crystal  symmetry  case  method  calculated E_gap [eV]
Sn7GeAs8Se8  P2  at 1 GPa  r2SCAN+rVV10  1.4